{"compound": "CdZnSe2", "space_group": "R3m", "method": "DFT (PBEsol)", "total-energy difference E − E_P-4m2 [meV/atom]": 11.18}
{"compound": "M'-type TaYO4", "method": "DFT (PBE)", "remark": "doubtful: it includes the strain energy of another functional's geometry", "total-energy difference E − E_P-4m2 [meV/atom]": -234.9}
{"compound": "ordered Zn0.5Cd0.5Te", "space_group": "I-42d", "method": "DFT (PBE)", "remark": "doubtful: it includes the strain energy of another functional's geometry", "total-energy difference E − E_P-4m2 [meV/atom]": -9.12}
{"compound": "M-type TaLuO4", "method": "DFT (PBEsol)", "total-energy difference E − E_P-4m2 [meV/atom]": -163.6}
{"compound": "ScTaO4", "space_group": "C2/c", "method": "revPBE", "remark": "doubtful: it includes the strain energy of another functional's geometry", "total-energy difference E − E_P-4m2 [meV/atom]": -95.25}
{"compound": "TaAlO4", "space_group": "I4_1/a", "method": "DFT (PBE)", "total-energy difference E − E_P-4m2 [meV/atom]": -152.6}
{"compound": "SnHfO4", "space_group": "P2_1/c", "method": "WC", "remark": "doubtful: it includes the strain energy of another functional's geometry", "total-energy difference E − E_P-4m2 [meV/atom]": -32.28}
{"compound": "NbHfO4", "space_group": "I4_1/a", "method": "LAK", "remark": "doubtful: it includes the strain energy of another functional's geometry", "total-energy difference E − E_P-4m2 [meV/atom]": -4.82}
{"compound": "ordered CdSe0.5Te0.5", "space_group": "R3m", "method": "MACE-MPA-0 (machine-learned potential)", "total-energy difference E − E_P-4m2 [meV/atom]": -0.66}